Calculated properties

RaSr4Se5 (No. 12) | r²SCAN+rVV10 shifted to the HSE06 gap | onset of direct absorption at 1 per μm: 3.47 eV | computed onset above band gap: 0.46 eV | onset of direct absorption at 10 per μm: 3.71 eV | direct absorption at 589 nm: 0.00 per μm | efficiency of an ideal solar cell 0.5 μm thick by direct absorption: 1.2 %
RbPH2Cl8 (No. 2) | r²SCAN+rVV10 shifted to the HSE06 gap | onset of direct absorption at 1 per μm: 3.54 eV | computed onset above band gap: 0.20 eV | onset of direct absorption at 10 per μm: 4.18 eV | direct absorption at 589 nm: 0.00 per μm | efficiency of an ideal solar cell 0.5 μm thick by direct absorption: 1.0 %
YSeF (No. 194) | r²SCAN shifted to the HSE06 gap | onset of direct absorption at 1 per μm: 3.59 eV | computed onset above band gap: 0.88 eV | onset of direct absorption at 10 per μm: 3.72 eV | direct absorption at 589 nm: 0.00 per μm | efficiency of an ideal solar cell 0.5 μm thick by direct absorption: 0.7 %
Rb4U3O8(AsO4)2 (No. 11) | r²SCAN shifted to the HSE06 gap | onset of direct absorption at 1 per μm: 4.04 eV | computed onset above band gap: 0.04 eV | onset of direct absorption at 10 per μm: 4.39 eV | direct absorption at 589 nm: 0.00 per μm | efficiency of an ideal solar cell 0.5 μm thick by direct absorption: 0.0 %